DFT results

- SrFeAl4 [Pmma]: r²SCAN mean combined spin moment of each Fe atom and the polarization it induces 1.47 μB
- Fr4TiSe4 [I-42m]: r²SCAN+rVV10 mean atoms-in-molecules (AIM) charge on Fr 0.79 e, mean atoms-in-molecules (AIM) charge on Ti 1.66 e, mean atoms-in-molecules (AIM) charge on Se -1.20 e
- Li2AgSb [F-43m]: r²SCAN B/G ratio 2.08, compressional wave velocity 3.84 km/s, shear sound velocity 2.08 km/s, average sound velocity 2.32 km/s, Debye temp. 263 K, theoretical minimum κL 0.65 W/m-K
- Ca2CdSb2 [Pnma]: r²SCAN+rVV10 elastic stiffness C44 37.5 GPa, elastic stiffness C55 19.4 GPa, elastic stiffness C66 31.4 GPa
- MoCoGa [I4mm]: r²SCAN mean atoms-in-molecules (AIM) charge on Mo 0.37 e, mean atoms-in-molecules (AIM) charge on Co -0.38 e, mean atoms-in-molecules (AIM) charge on Ga 0.01 e
- SrPaNb2O8 [I-4]: r²SCAN net magnetization 0.0 Bohr magnetons per atom
- cesium yttrium pyrophosphate [P2_1/c]: HSE calculated direct band gap 6.97 eV, calculated band gap in the presence of spin-orbit coupling 6.94 eV
- Ca4GaSb [Pnma], Sb-121 Moessbauer spectrometry: r²SCAN Sb isomer shift δ (vs. InSb) 1.44 mm/s, Sb quadrupole coupling constant -3.06 mm/s, main component Vzz of the EFG tensor at Sb 6.98 ×10²¹ V/m², antimony electric field gradient (EFG) asymmetry parameter 0.47